Within r2SCAN, O2 Se6 Si1 Sn3 (C222) (remark: doubtful: the cell and its end members may not have kept one structure) is found to have a Sn3SiO8–Sn3SiSe8 mixing energy (C222 endmembers as reference) of 131.0 meV per atom.